Simulation summary

F-terminated amorphous Al2O3 (7.2 F nm⁻²), surface F atom (bonded to 2 Al; 0.1 Å above the adsorbate-free surface's top heavy atom) beside intact adsorbed WF6, θ = 0.90 nm⁻² by r2SCAN ΔSCF on r2SCAN+rVV10 geometries (remark: its lab check passed, but had no case like this; one small patch, and a learned potential made the glass; the surface is metastable, as it has a lower form; a bond of the surface opens) => core-level F 1s binding energy (from the vacuum level of the adsorbate-free surface, calibrated to one measured line) 693.05 eV
SiO2(101) (α-cristobalite, 4.9 Si–CH3 nm⁻²), F atom (bonded to Si of the surface) of reacted F2 (split into CH3F (with CH3 from the slab, with no bond to the surface) and F (on Si)), θ = 0.61 nm⁻² by HSE06 ΔSCF on r2SCAN+rVV10 geometries (remark: its lab check passed, but had no case like this; other products may be lower) => core-level F 1s binding energy (from the vacuum level of the adsorbate-free surface, calibrated to one measured line) 691.60 eV
Ru(0001)-(2×2) with 0.25 ML of O in hcp sites, F atom (in F3S; bonded to S; one of 3 alike) of reacted SF4 (split into F3S (on Ru) and F (on Ru)), θ = 0.99 nm⁻² by RPBE ΔSCF on r2SCAN+rVV10 geometries (remark: its lab check passed, but had no case like this; other products may be lower) => core-level F 1s binding energy (from the Fermi level, calibrated to one measured line) 685.98 eV
H-terminated Si(100)-(2×1) (one H per dimer atom), F atom (bonded to Si of the surface; one of 2 alike) of reacted SF4 (split into F2S (on Si) and 2 × F (on Si)), θ = 0.85 nm⁻² by HSE06 ΔSCF on r2SCAN+rVV10 geometries (remark: its lab check passed, but had no case like this; other products may be lower) => core-level F 1s binding energy (from the vacuum level of the adsorbate-free surface, calibrated to one measured line) 690.13 eV
amorphous HfO2 with 6.7 OH per nm², F atom (in ClF, which has no bond to the surface; bonded to Cl; accepting an H bond from O) of reacted ClF3 (split into ClF (with no bond to the surface) and 2 × F (on Hf)), coverage 0.84 per nm² by HSE06 ΔSCF on r2SCAN+rVV10 geometries (remark: its lab check passed, but had no case like this; one small patch, and a learned potential made the glass; other products may be lower; less sure, as electrons probably drifted into a level that the hole pulls down) => core-level F 1s binding energy (from the vacuum level of the adsorbate-free surface, calibrated to one measured line) 689.72 eV